First-principles data

1. orthorhombic W₄Mo₃ (#69): PET-OMat-S (machine-learned potential) (remark: without LO-TO splitting) highest zone-center phonon 236 cm⁻¹